First-principles data

- AgScSe2 (P-3m1), fluorine atom occupying a selenium lattice site (F_Se): r²SCAN with HSE06 band edges PL band width W(300 K) for hole capture by the -1 state 0.33 eV
- CsGaTe2 (C2/c), (0 0 1) face, 2 Te termination above Cs, from the bulk band edges: r²SCAN+rVV10 IP 4.37 eV
- zinc-blende CdTe (F-43m), Te vacancy: HSE06 (remark: further charges may be stable) trap level Et − Ev (0/2+) 1.02 eV, trap depth Ec − Et (0/2+) 0.55 eV
- MgCd3S4 (P-43m), (2 1 0) face, a half layer of Cd termination above a half layer of S, Mg (out of MgCd) and 2 S, from the bulk band edges: r²SCAN+rVV10 IP 6.05 eV
- PrCuPb (P63/mmc), (10-10) face, a half layer of Pr termination above CuPb: r2SCAN workfunction 2.24 eV
- B2AsP (P-4m2), silicon atom occupying a boron lattice site (Si_B), under the most favorable growth conditions for the defect: r²SCAN with HSE06 band edges (remark: further charges may be stable) formation energy at the VBM for charge state +1 1.01 eV, formation energy at the VBM for charge state 0 2.74 eV
- tetragonal Sr2MgMoO6, lanthanum atom occupying a strontium lattice site (La_Sr), under the most favorable growth conditions for the defect: r²SCAN with HSE06 band edges (remark: further charges may be stable; Its formation energy is below zero at every Fermi level, so either the crystal takes up this defect in bulk, or a competing phase that would limit it isn't listed) formation energy ΔEf with the Fermi level at the center of the bandgap -1.47 eV
- BiScS3 (P21/m), Bi on S's site, site 2e at 0.73 0.25 0.97: r²SCAN+rVV10 with HSE06 band edges (remark: further charges may be stable) luminescence band width at 300 K for capture of an electron by the defect with charge 0 0.32 eV